Calculated properties

Q: What does r²SCAN give for LuRhSn (space group P6̄2m)?
A: The bare intraband plasma frequency ħω_p is 3.58 eV, the minimum principal-axis bare plasma energy ħω_p,min is 3.19 eV, the lowest plasmon frequency is 15.76 eV, the fraction of incident sunlight absorbed by an opaque specimen is 50 %, the visible transmittance T_vis at a film thickness of 10 nm is 26 % and the spectral extent of optical hyperbolicity is 0.00 eV.

Task: estimate the r²SCAN result for Ca2Mg3Ir (space group P63/mmc).
Answer: bare intraband plasma frequency ħω_p 3.34 eV, lowest plasmon frequency 11.24 eV, plasmonic quality factor −ε1/ε2 at 633 nm 0.52, fraction of incident sunlight absorbed by an opaque specimen 34 %, visible transmittance T_vis at a film thickness of 10 nm 29 % and spectral extent of optical hyperbolicity 0.00 eV

Q: What does r²SCAN give for LiCaGe (space group Pnma)?
A: The bare intraband plasma frequency ħω_p is 2.89 eV, the minimum principal-axis bare plasma energy ħω_p,min is 2.20 eV, the lowest plasmon frequency is 12.95 eV, the fraction of incident sunlight absorbed by an opaque specimen is 52 %, the visible transmittance T_vis at a film thickness of 10 nm is 57 % and the spectral extent of optical hyperbolicity is 0.00 eV.

Task: estimate the r²SCAN result for Ga (space group Cmcm).
Answer: bare intraband plasma frequency ħω_p 10.65 eV, minimum principal-axis bare plasma energy ħω_p,min 9.62 eV, lowest plasmon frequency 13.76 eV, plasmonic quality factor −ε1/ε2 at 633 nm 0.74, fraction of incident sunlight absorbed by an opaque specimen 16 % and visible transmittance T_vis at a film thickness of 10 nm 7 %